First-principles data

At the DFT (PBE) level, FeVMoO7 (space group P-1) shows a formation energy of -1.9 eV/atom.
According to DFT (r2SCAN), La3Os2N6 (space group I4/mmm) has a formation energy of -0.9 eV/atom.
At the r2SCAN+rVV10 level, TlUS3 (space group Pnma, No. 62) shows a formation energy of -1.2 eV/atom.
At the DFT (r2SCAN) level, TmAsS (space group Pnma, No. 62) shows a formation energy of -1.8 eV/atom.
According to DFT (r2SCAN), YTiCoSn (space group F-43m, No. 216) has a formation energy of 0.1 eV/atom.
At the DFT (PBE) level, KMnCr2Te3 (space group P21/m) shows a formation energy of -0.4 eV/atom.
At the DFT (PBE) level, MgHg2 (space group Pnma) shows a formation energy of -0.1 eV/atom. In the lab, MgHg2 (I4/mmm) shows a formation enthalpy of -60.5 kJ/mol, or -0.209 eV/atom (298 K, Knudsen effusion mass spectrometry).
According to DFT (r2SCAN), USbS (space group P4/nmm, No. 129) has a formation energy of -1.3 eV/atom.
According to r2SCAN+U, K2CoF4 (space group I4/mmm) has a formation energy of -2.6 eV/atom.
According to DFT (r2SCAN), Mn2NbSn (space group F-43m, No. 216) has a formation energy of 0.0 eV/atom.
At the DFT (r2SCAN) level, ZnWO4 (space group P2/c) shows a formation energy of -2.1 eV/atom. In experiments on ZnWO4 (P2/c), the formation enthalpy is -1235 kJ/mol, or -2.134 eV/atom (298 K).
At the DFT (PBE) level, ZrW4C5 (space group P63/mmc) shows a formation energy of -0.1 eV/atom.
According to DFT (PBE), Cs2PdI2Cl4 (space group I4/mmm, No. 139) has a formation energy of -1.1 eV/atom.
According to r2SCAN+rVV10, InRh(BO3)2 (space group R-3, No. 148) has a formation energy of -2.1 eV/atom.
At the DFT (r2SCAN) level, Li2AgLuCl6 (space group C2/m) shows a formation energy of -2.0 eV/atom.
At the DFT (r2SCAN) level, Ta5Co3Sn4 (space group P-43m) shows a formation energy of 0.2 eV/atom.
According to DFT (r2SCAN), NaSbSeS (space group Cc, No. 9) has a formation energy of -0.8 eV/atom.
According to r2SCAN+rVV10, NaLaNiO4 (space group P4/nmm, No. 129) has a formation energy of -2.1 eV/atom.
According to r2SCAN+rVV10, La2OCl4 (space group P21/m, No. 11) (non-spin-polarized) has a formation energy of -3.1 eV/atom.
According to r2SCAN0, α-Al2O3 (space group R-3c, No. 167) has a formation energy of -3.4 eV/atom. When it is measured, the formation enthalpy is -1675.7 kJ/mol (α).
At the DFT (PBE) level, LaFe2Si2 (space group I4/mmm, No. 139) shows a formation energy of -0.6 eV/atom.
According to DFT (r2SCAN), monoclinic GeP has a formation energy of 0.0 eV/atom. As measured, it has a formation enthalpy of -21 kJ/mol (298.15 K).
At the DFT (r2SCAN) level, Ca2SnO4 (space group Pbam, No. 55) shows a formation energy of -2.7 eV/atom.
At the DFT (r2SCAN) level, KSbF6 (space group P42/mcm, No. 132) shows a formation energy of -2.8 eV/atom.